DFT results

r2SCAN+rVV10 gives the reaction O-H* + MgCp2 → O-Mg(C5H5)* + CpH (first ligand exchange) on MgO(111) hydroxylated to 13.1 bridging OH per nm² (0.91 nm² supercell) a Mg–O distance for the bond formed in the reaction, in the product of 1.89 Å.